| Formula | Method | Remark | Spread (σ) between samples of the long-range migration energy barrier from the most stable site, charge +2 [eV] |
|---|---|---|---|
| oxygen vacancy in amorphous In–Ga–Zn–O (In:Ga:Zn = 2:1:2) | HISS | a learned potential made the glass; not checked against measurements | 0.10 |